First-principles data

* AlN, lithium-vacancy pair (Li_Al–V_N), charge 0, spin 1/2, about Cs symmetry, nucleus: Al with 4 N at 1.88 to 1.91 Å, 3.0 Å from the atom with the most spin, mean of 2 alike: r²SCAN on HSE06 geometries (remark: the isotropic part lacks core polarization) isotropic ²⁷Al HFCC 7.16 MHz, ²⁷Al anisotropic hyperfine constant b (A∥ = a + 2b) 0.53 MHz
* alpha-Al2O3 (No. 167), calcium-zinc pair (Ca_Al–Zn_Al), charge -1, spin 1/2, about C1 symmetry, nucleus: Al with 6 O at 1.82 to 1.97 Å, 1.97 Å from the atom with the most spin: hybrid DFT (HSE06) (remark: the isotropic part lacks core polarization) isotropic ²⁷Al HFCC -16.0 MHz, ²⁷Al anisotropic hyperfine constant b (A∥ = a + 2b) 0.55 MHz